Calculated properties

1. an N dangling bond (backed by two Si) with added H near the interface of SiO2 on Si3N4, 6.6 Å into the amorphous Si3N4 from interface 2: TASK (remark: one site in one model; one charge is only metastable; a lower structure may be missing; the same calculation in HSE06 missed its lab check) transition level above valence band of amorphous Si3N4 (+2/+1) -1.06 eV